DFT results

compound & space group & theory & result \\
\hline
marcasite-type osmium ditelluride & - & HSE & calculated E$_{gap}$ 1.12 eV \\
LiScHfZrS$_6$ & C2, no. 5 & r²SCAN & optical dielectric constant calculated with r2SCAN 6.87 \\